Calculated properties

rhombohedral Cs2K2ZnP2 (space group R-3m); SevenNet-0 (machine-learned potential); elastic constant C44: 4.96 GPa; isotropic Poisson ratio (VRH): 0.326; longitudinal wave velocity of the polycrystalline aggregate: 2.675 km s⁻¹; shear sound speed (polycrystalline): 1.361 km s⁻¹; θD from the mean sound velocity: 131.1 K
Ru6ZnSi (space group P4/mmm); PET-OMat-S (machine-learned potential); elastic constant C44: 103.8 GPa; isotropic Poisson ratio (VRH): 0.367; longitudinal wave velocity of the polycrystalline aggregate: 5.653 km s⁻¹; shear sound speed (polycrystalline): 2.593 km s⁻¹; θD from the mean sound velocity: 363.9 K
hexagonal SrMg3Cd2 (space group P6/mmm); PET-OMat-S (machine-learned potential); elastic constant C44: 20.07 GPa; isotropic Poisson ratio (VRH): 0.296; longitudinal wave velocity of the polycrystalline aggregate: 3.654 km s⁻¹; shear sound speed (polycrystalline): 1.967 km s⁻¹; θD from the mean sound velocity: 218.8 K
CsKNaSb (space group P-3m1); MACE-MPA-0 (machine-learned potential); elastic constant C44: 7.46 GPa; isotropic Poisson ratio (VRH): 0.233; longitudinal wave velocity of the polycrystalline aggregate: 2.718 km s⁻¹; shear sound speed (polycrystalline): 1.604 km s⁻¹; θD from the mean sound velocity: 151.3 K
Ga2Te5 (space group I4/m); PET-OMAD-S (machine-learned potential); elastic constant C44: 21.56 GPa; isotropic Poisson ratio (VRH): 0.123; longitudinal wave velocity of the polycrystalline aggregate: 2.928 km s⁻¹; shear sound speed (polycrystalline): 1.919 km s⁻¹; θD from the mean sound velocity: 201.5 K
Rb2NbSeBr5 (space group I4mm); PET-MAD-S 1.6 (machine-learned potential); elastic constant C44: 6.69 GPa; highest Γ-point phonon frequency of the simulation cell: 340.8 cm⁻¹; isotropic Poisson ratio (VRH): 0.312; longitudinal wave velocity of the polycrystalline aggregate: 2.313 km s⁻¹; shear sound speed (polycrystalline): 1.210 km s⁻¹; θD from the mean sound velocity: 126.1 K
tetragonal magnesium boronitride (space group P4/mmm); MACE-MPA-0 (machine-learned potential); elastic constant C44: 33.63 GPa; isotropic Poisson ratio (VRH): 0.269
tetragonal LiY2AuO2Te2 (space group P-4m2); MACE-MPA-0 (machine-learned potential); elastic constant C44: 21.88 GPa; isotropic Poisson ratio (VRH): 0.317; longitudinal wave velocity of the polycrystalline aggregate: 3.873 km s⁻¹; shear sound speed (polycrystalline): 2.006 km s⁻¹; θD from the mean sound velocity: 245.7 K
tetragonal CsLiCdS2 (space group I-4m2); PET-OMat-S (machine-learned potential); elastic constant C44: 8.77 GPa; isotropic Poisson ratio (VRH): 0.270; longitudinal wave velocity of the polycrystalline aggregate: 3.233 km s⁻¹; shear sound speed (polycrystalline): 1.815 km s⁻¹; θD from the mean sound velocity: 201.3 K
tetragonal Ca3PN3 (space group P4/mmm); PET-MAD-S 1.6 (machine-learned potential); elastic constant C44: 67.68 GPa; isotropic Poisson ratio (VRH): 0.201; longitudinal wave velocity of the polycrystalline aggregate: 7.524 km s⁻¹; shear sound speed (polycrystalline): 4.604 km s⁻¹; θD from the mean sound velocity: 614.1 K
tetragonal Ca2Cu (space group I4/mmm); SevenNet-0 (machine-learned potential); elastic constant C44: 14.06 GPa; isotropic Poisson ratio (VRH): 0.301; longitudinal wave velocity of the polycrystalline aggregate: 4.229 km s⁻¹; shear sound speed (polycrystalline): 2.258 km s⁻¹; θD from the mean sound velocity: 246.6 K
CsScSe2 (space group P-3m1); PET-OMAD-S (machine-learned potential); elastic constant C44: 21.68 GPa; isotropic Poisson ratio (VRH): 0.263; longitudinal wave velocity of the polycrystalline aggregate: 3.791 km s⁻¹; shear sound speed (polycrystalline): 2.151 km s⁻¹; θD from the mean sound velocity: 233.7 K
Sr2Ga3Al4Si (space group P-4m2); MACE-MPA-0 (machine-learned potential); elastic constant C44: 23.17 GPa; isotropic Poisson ratio (VRH): 0.315; longitudinal wave velocity of the polycrystalline aggregate: 4.354 km s⁻¹; shear sound speed (polycrystalline): 2.265 km s⁻¹; θD from the mean sound velocity: 272.1 K
rhombohedral HgMg5S4Te2 (space group R3); PET-MAD-S 1.6+D3(BJ) (machine-learned potential); elastic constant C44: 15.63 GPa; isotropic Poisson ratio (VRH): 0.339; longitudinal wave velocity of the polycrystalline aggregate: 4.397 km s⁻¹; shear sound speed (polycrystalline): 2.168 km s⁻¹; θD from the mean sound velocity: 244.4 K
cubic IrIn2 (space group Fm-3m); DFT-PBEsol; elastic constant C44: 36.71 GPa; isotropic Poisson ratio (VRH): 0.368; longitudinal wave velocity of the polycrystalline aggregate: 3.909 km s⁻¹; shear sound speed (polycrystalline): 1.789 km s⁻¹; θD from the mean sound velocity: 217.3 K
tetragonal W2Al3 (space group P4/m); PET-MAD-S 1.6 (machine-learned potential); elastic constant C44: 84.62 GPa; isotropic Poisson ratio (VRH): 0.378; longitudinal wave velocity of the polycrystalline aggregate: 4.688 km s⁻¹; shear sound speed (polycrystalline): 2.073 km s⁻¹; θD from the mean sound velocity: 282.0 K
trigonal Cd2MgSeTe2 (space group P3m1); PET-OMAD-S (machine-learned potential); elastic constant C44: 10.93 GPa; isotropic Poisson ratio (VRH): 0.359; longitudinal wave velocity of the polycrystalline aggregate: 3.390 km s⁻¹; shear sound speed (polycrystalline): 1.589 km s⁻¹; θD from the mean sound velocity: 168.3 K
BaLa3Zn2 (space group P4mm); DFT-PBEsol; elastic constant C44: 19.72 GPa; isotropic Poisson ratio (VRH): 0.223; longitudinal wave velocity of the polycrystalline aggregate: 2.939 km s⁻¹; shear sound speed (polycrystalline): 1.756 km s⁻¹; θD from the mean sound velocity: 184.4 K
trigonal Zn4Se3Te (space group P3m1); Stillinger-Weber (force field); elastic constant C44: 24.74 GPa; isotropic Poisson ratio (VRH): 0.316; longitudinal wave velocity of the polycrystalline aggregate: 4.704 km s⁻¹; shear sound speed (polycrystalline): 2.442 km s⁻¹; θD from the mean sound velocity: 281.0 K
CaCuPN (space group P4/nmm); MACE-MPA-0 (machine-learned potential); elastic constant C44: 58.73 GPa; isotropic Poisson ratio (VRH): 0.275; longitudinal wave velocity of the polycrystalline aggregate: 6.225 km s⁻¹; shear sound speed (polycrystalline): 3.470 km s⁻¹; θD from the mean sound velocity: 472.0 K
cubic Cs2HgSe (space group Fm-3m); DFT-PBEsol; elastic constant C44: 12.78 GPa; isotropic Poisson ratio (VRH): 0.284; longitudinal wave velocity of the polycrystalline aggregate: 2.143 km s⁻¹; shear sound speed (polycrystalline): 1.177 km s⁻¹; θD from the mean sound velocity: 116.4 K
tetragonal Pd4GeSi (space group P4/mmm); hybrid DFT (HSE06); elastic constant C44: 33.88 GPa; isotropic Poisson ratio (VRH): 0.383; longitudinal wave velocity of the polycrystalline aggregate: 4.841 km s⁻¹; shear sound speed (polycrystalline): 2.111 km s⁻¹; θD from the mean sound velocity: 282.7 K
rhombohedral Nb2Mo3 (space group R-3m); PET-OMat-S (machine-learned potential); elastic constant C44: 95.18 GPa; isotropic Poisson ratio (VRH): 0.343; longitudinal wave velocity of the polycrystalline aggregate: 5.862 km s⁻¹; shear sound speed (polycrystalline): 2.864 km s⁻¹; θD from the mean sound velocity: 374.8 K; vs lab value: Nb0.4Mo0.6 (alloy, bcc, Im-3m): Debye temperature = 429 K (calorimetric)
CsCl-type LiHg (space group Pm-3m); DFT-PBEsol; elastic constant C44: 32.09 GPa; isotropic Poisson ratio (VRH): 0.285; longitudinal wave velocity of the polycrystalline aggregate: 2.576 km s⁻¹; shear sound speed (polycrystalline): 1.413 km s⁻¹; θD from the mean sound velocity: 181.1 K
rhombohedral SrIrF6 (space group R-3); DFT (r2SCAN) (remark: doubtful: it relaxed to a cell whose proportions differ from the given one's by over 8%); elastic constant C44: 17.37 GPa; maximum atom-resolved spin moment: 0.605 μ_B; isotropic Poisson ratio (VRH): 0.310; longitudinal wave velocity of the polycrystalline aggregate: 2.019 km s⁻¹; shear sound speed (polycrystalline): 1.059 km s⁻¹; θD from the mean sound velocity: 140.1 K
La2CuGaSb (space group P4/mmm); MACE-MPA-0 (machine-learned potential); elastic constant C44: 9.01 GPa; isotropic Poisson ratio (VRH): 0.374; longitudinal wave velocity of the polycrystalline aggregate: 3.218 km s⁻¹; shear sound speed (polycrystalline): 1.444 km s⁻¹; θD from the mean sound velocity: 159.3 K
trigonal Be3Hg5S6Se2 (space group P3m1); PET-OMat-S (machine-learned potential); elastic constant C44: 17.66 GPa; isotropic Poisson ratio (VRH): 0.355; longitudinal wave velocity of the polycrystalline aggregate: 3.504 km s⁻¹; shear sound speed (polycrystalline): 1.662 km s⁻¹; θD from the mean sound velocity: 196.6 K
CaZrPt2Al (space group I-4m2); PET-OMAD-S (machine-learned potential); elastic constant C44: 23.91 GPa; isotropic Poisson ratio (VRH): 0.400
rhombohedral CdZn4Se2Te3 (space group R3m); PET-OMat-S (machine-learned potential); elastic constant C44: 17.09 GPa; isotropic Poisson ratio (VRH): 0.301; longitudinal wave velocity of the polycrystalline aggregate: 3.622 km s⁻¹; shear sound speed (polycrystalline): 1.933 km s⁻¹; θD from the mean sound velocity: 210.7 K
hexagonal La2O (space group P63mc); MACE-MPA-0 (machine-learned potential); elastic constant C44: 5.58 GPa; isotropic Poisson ratio (VRH): 0.369; longitudinal wave velocity of the polycrystalline aggregate: 3.205 km s⁻¹; shear sound speed (polycrystalline): 1.462 km s⁻¹; θD from the mean sound velocity: 169.6 K
tetragonal La2NiZnC (space group P4/mmm); hybrid DFT (HSE06); elastic constant C44: 32.86 GPa; isotropic Poisson ratio (VRH): 0.318; longitudinal wave velocity of the polycrystalline aggregate: 4.436 km s⁻¹; shear sound speed (polycrystalline): 2.290 km s⁻¹; θD from the mean sound velocity: 275.9 K
cubic La2ZnGe (space group Fm-3m); DFT-PBEsol; elastic constant C44: 36.01 GPa; direction-averaged Drude plasma frequency: 3.797 eV; direction-averaged ρλ: 17.95 10⁻¹⁶ Ω m²; isotropic Poisson ratio (VRH): 0.314; longitudinal wave velocity of the polycrystalline aggregate: 3.728 km s⁻¹; shear sound speed (polycrystalline): 1.943 km s⁻¹